Calculated properties

| Crystal | Case | Theory | Remark | Lower bound on the orders of magnitude by which uptake is faster on Cu(111) than on SiO$_2$ at 150 °C | Lower bound on the orders of magnitude by which uptake is faster on Cu(111) than on SiO$_2$ at 250 °C | Lower bound on the orders of magnitude by which uptake is faster on Cu(111) than on SiO$_2$ at 350 °C | Upper bound of log_10(r_Cu(111)/r_SiO$_2$), r = uptake rate, at 150 °C | Upper bound of log_10(r_Cu(111)/r_SiO$_2$), r = uptake rate, at 250 °C | Upper bound of log_10(r_Cu(111)/r_SiO$_2$), r = uptake rate, at 350 °C |
|---|---|---|---|---|---|---|---|---|---|
| bare Cu(111) versus amorphous SiO2 with 4.1 OH per nm² | initial uptake of methoxo(methyl)bis(methylcyclopentadienyl)hafnium after the inhibitor trimethoxy(propyl)silane (100 Pa; a full layer wherever it stays), precursor at 10 Pa | transition-state theory on r2SCAN+rVV10 (no better than guessing on published processes) | this method missed its lab check on sticking probabilities; first steps on ideal surfaces, not a film's selectivity; one patch of a glass that a learned potential made; the limits are for a further step that takes 1 s or no time; the reference surface relaxed to a lower form; the slab has a lower form; this approach missed its lab check on selectivity; uptake on Cu(111) may be too high | -5.2 | -5.1 | -4.3 | 0.0 | -0.1 | 0.0 |